PBEsol gives O migration by the interstitial mechanism in MnP-type NiSi [Pnma] (path: the lowest for long-range travel along one line) (remark: not checked against measurements) an E_m of 0.34 eV.